## orthorhombic W2Ta [#63], cell parameters taken from W2Mo
optB88-vdW results
calculated Eg: 0.0 eV

## tetragonal Ga6AlAs7 [#119]
DFT-PBEsol results
calculated Eg: 0.6 eV